Computed values

Gallium-site indium adjacent to gallium-site iron in hexagonal gallium nitride (net spin 4 μB at charge +1 and 5 μB at charge 0) was studied in DFT (r2SCAN) (remark: this method missed its lab check), where its (+/0) thermodynamic transition level above the valence band edge equals 0.07 eV and its (+/0) thermodynamic transition level below the conduction band edge equals 2.30 eV.